{"formula": "tetragonal VCuAl", "sg": "P4/nmm, No. 129", "case": "-1% biaxial strain in the (100) plane", "xc": "BEEF-vdW", "volume [Å³ per atom]": 13.5}